* IrO2 (P4_2/mnm, no. 136), B at a vacancy trap on the O sublattice, B next to 3 O, host Ir displaced off the lattice sites, including the vacancy's formation, B taken from α-rhombohedral B, removed O referred to the pure element: r2SCAN+rVV10 on rescaled r2SCAN geometries (remark: not checked against measurements) heat of solution without zero-point correction 2.52 eV
* Ta2C (P-3m1, no. 164), germanium substituting for tantalum (GeTa), rich limits set by the pure elements or spontaneous vacancies, ignoring other compounds: optB86b-vdW on r2SCAN geometries (remark: not checked against measurements) Ge impurity formation energy in the Ta-rich limit, referenced to bulk Ge 3.22 eV, Ge impurity formation energy in the C-rich limit, referenced to bulk Ge 2.23 eV
* Mo3Al (Pm-3n, no. 223), copper substituting for aluminum (CuAl): RPBE on r2SCAN geometries (remark: not checked against measurements) solution energy of Cu relative to bulk Cu and bulk Al 1.36 eV
* HfN (Fm-3m, no. 225), iridium substituting for nitrogen (IrN): optB86b-vdW on r2SCAN geometries (remark: not checked against measurements) dissolution energy of Ir with bulk Ir and N2 as reference states 6.72 eV
* ZrSi2 (Cmcm, no. 63), indium substituting for zirconium (InZr), rich limits set by the pure elements or spontaneous vacancies, ignoring other compounds: RPBE on r2SCAN geometries (remark: not checked against measurements) In impurity formation energy in the Zr-rich limit, referenced to bulk In 4.76 eV, In impurity formation energy in the Si-rich limit, referenced to bulk In 3.10 eV
* Pd (Fm-3m), interstitial P, most stable site, P next to 6 Pd, P taken from PH3 with release of H2: DFT (r2SCAN) (remark: not checked against measurements; run without spin, though r2SCAN would give the crystal moments) heat of solution without zero-point correction -1.26 eV, E_sol (with ZPE) -1.42 eV
* TiC (Fm-3m, no. 225), tin substituting for titanium (SnTi), rich limits set by the pure elements or spontaneous vacancies, ignoring other compounds: RPBE on r2SCAN geometries (remark: not checked against measurements) Sn impurity formation energy in the Ti-rich limit, referenced to bulk Sn 5.11 eV, Sn impurity formation energy in the C-rich limit, referenced to bulk Sn 4.61 eV
* TiSi (Pnma, no. 62), antimony substituting for silicon (SbSi), rich limits set by the pure elements or spontaneous vacancies, ignoring other compounds: RPBE on r2SCAN geometries (remark: not checked against measurements) Sb impurity formation energy in the Ti-rich limit, referenced to bulk Sb 0.47 eV, Sb impurity formation energy in the Si-rich limit, referenced to bulk Sb 1.95 eV